Computed values

Compound, System, Method, Remark, Harmonic O–H stretch wavenumber [cm^-1], O-H bond length [Å], Bader charge of the hydrogen atom [e]
interstitial H in amorphous InGaZnO4 (cooled at 270 K/ps), "charge +1, as a hydroxyl whose O is bonded to Ga at 1.93 Å, Ga at 2.05 Å, In at 2.57 Å, with the next O 2.33 Å from H", DFT (r2SCAN), a learned potential made the glass; this method's wavenumbers just missed their lab check, 3484, 0.982, 0.62